First-principles data

DFT (PBEsol) run on Bi2 Hf1 Sb2 Sr1 [Aem2], biaxially strained by +1.5% in the (100) plane finished: longest Sr–X distance (X = first-shell neighbor) = 3.575 Å, perpendicular strain ε⊥ along the (100) normal = -1.398 %
DFT (PBE) run on InGaAl3N5 [R3m], +2% biaxial strain in the (0001) plane, other dimensions held finished: calculated band gap = 1.18 eV
DFT (PBEsol) run on In1 N6 Sc2 Y3 [Cm], biaxially strained by -2.25% in the (010) plane finished: mean atomic volume = 12.6 Å3/atom
MACE-MPA-0 (machine-learned potential) run on Au1 Co1 Ga3 [P3m1] finished: lowest zone-center optical phonon frequency (negative if imaginary) = 67.75 cm^-1
DFT (PBEsol) run on ordered SnGe0.5Si1.5N4 [Pm], biaxially strained by -1% in the (001) plane finished: longest Ge–X distance (X = first-shell neighbor) = 1.840 Å, perpendicular strain ε⊥ along the (001) normal = 0.768 %
DFT (LDA) run on ordered Ba0.5Ca0.5HfO3 [Pm] finished: electron band mass = 0.52 m₀
DFT (PBEsol) run on HgS (mercury sulfide) [P6_3mc], biaxially strained by +1.5% in the (0001) plane finished: perpendicular strain ε⊥ along the (0001) normal = -1.370 %
DFT (PBEsol) run on Co1 Ge3 Pt3 Si1 [Pm], in the CoNi3SiGe3 lattice finished: nearest-neighbor distance averaged over all atoms = 2.306 Å, mean bond length between the Pt site and its 10 nearest neighbours = 2.550 Å